First-principles data

According to r2SCAN+rVV10, one He atom in amorphous Y2O3 (at one cell's bottleneck, in a ring of 3 Y and 3 O atoms, centred 1.92 Å from the nearest atom of the undisturbed glass, closest contact He to O 2.08 Å) (remark: not checked against measurements; a learned potential made the glass; bonds of the glass change) has a permeation barrier (highest point on the lowest-barrier path through the glass, relative to the free gas) of 1.39 eV, a diffusion barrier (highest point on the lowest-barrier path through the glass, relative to the lowest-energy site) of 0.99 eV and a zero-point energy (ZPE) correction to the energy barrier for permeation of 0.08 eV.